DFT results

MoSe₂ (space group P6₃/mmc, #194), Fe_Mo defect, biaxial ε∥ = -2% on (0001), doping level 1/8
functional: optB86b-vdW+U
net spin magnetisation per cell: 2.001 Bohr magnetons
max. atomic spin moment ms: 3.019 Bohr magnetons

TaRe (space group Cmmm, #65), neutral V_Re defect, 32-atom host supercell
functional: DFT-LDA
average DOS within approximately ±0.4 eV of the Fermi level: 0.551 states/eV per atom

Be₅O₄S (space group R3m, #160), Se_S defect, 1/4 substitution
functional: MACE-MPA-0 (machine-learned potential)
ΔE_sub: 1.7 eV

Ni2Al5 (space group C2/m), neutral Al vacancy (next to 8 Al and 5 Ni), 28-atom cell, Ni-rich
functional: optB88-vdW
remark: doubtful: it includes the strain energy of another functional's geometry
energy of formation: 0.0 eV

NaCrSe₂ (space group R3̄m, #166), (112̄0) surface, 5.6 Å thick film
functional: GGA-PBEsol
mean nearest-neighbour (NN) spacing: 2.559 angstrom
z_max − z_min of the slab's atomic positions: 4.279 angstrom
shortest interatomic contact: 2.400 angstrom

InGaAlSb2As (space group C2)
functional: GGA-PBEsol
mean atomic volume: 29 Å³/atom

SnGe₃Se₂Te₂ (space group Pm, #6)
functional: SevenNet-l3i5 (machine-learned potential)
isotropic shear modulus μ (Hill approximation): 9.14 GPa
Young's modulus E in the Hill approximation: 24.92 GPa
ν (Hill average): 0.364
longitudinal sound speed in the polycrystalline material: 2.745 km/s
vt (polycrystal): 1.270 km/s
elastic Debye temperature θD: 141.2 K

Pd3Ag2CuSn2 (space group Pmm2), As substituting for Sn (site 1 of 2), 25% As
functional: r²SCAN
a-axis lattice constant: 4.649 angstrom
b-axis length: 5.802 angstrom
length of lattice vector c: 4.841 angstrom
avg. dopant–NN distance (12 neighbors): 2.832 angstrom
relative variation of the volume per atom: -1.130 %

CoNiSi₂ (space group P2₁, #4), (001) surface, 4.5 Å thick film
functional: PET-OMat-S (machine-learned potential)
γ_surf: 1.3 J/m2

PdNi (space group Pmmn, #59), (100) surface, 6.7 Å thick film
functional: PET-OMat-S (machine-learned potential)
γ_surf: 1.8 J/m2

ZrTiS₄ (space group P3̄m1, #164), neutral Sᵢ defect, 24-atom host supercell
functional: DFT-LDA
remark: doubtful
net spin magnetisation per cell: 0.218 Bohr magnetons
max. atomic spin moment ms: 0.024 Bohr magnetons

Ga3AsSb2 (space group Imm2)
functional: PET-MAD-S 1.6 (machine-learned potential)
mean atomic volume: 27 Å³/atom